First-principles data

crystal, system, functional, remark, mean energy of the third-lowest majority-spin Ce f level in the conduction band (above the valence band edge) [eV], bottom of the third-lowest majority-spin Ce f level in the conduction band (above the valence band edge) [eV], top of the third-lowest majority-spin Ce f level in the conduction band (above the valence band edge) [eV], filling of the third-lowest majority-spin Ce f level in the conduction band [%], share on Ce of the third-lowest majority-spin Ce f level in the conduction band [%]
"ZnO:Ce (P63mc, [Ce] = 1.2×10²¹ cm⁻³, 2.78% of Zn sites)", "supercell with periodic neutral dopants, lattice constants from r2SCAN for the undoped host, m site, no spin-orbit", r2SCAN, "not checked against measurements; another form is close in energy, and other methods may prefer it", 4.43, 4.32, 4.45, 0.0, 85